First-principles data

We ran r2SCAN on orthorhombic WTiHfC₃ in Imm2, orthorhombic and found that its net magnetic moment μ is 0.00 μB/atom.

We ran SCAN on Sc3O in P-3m1 (remark: the magnetic order is undecided) and found that its net magnetic moment μ is 0.18 μB/atom.